Calculated properties

formula  system  method  remark  ΔE_B(As 3d) w.r.t. perfect bulk (initial-state approx., 1 atom, 2.4 Å from defect center) [eV]  initial-state As 3d core-level binding-energy shift relative to the perfect crystal, averaged over 3 atoms 2.6 Å from the defect center [eV]
GaAs  hydrogen–copper defect pair (H_i–Cu_Ga), charge -1  DFT-r2SCAN  such values missed their lab check; one k-point can split like atoms by about 0.3 eV  0.02  -0.68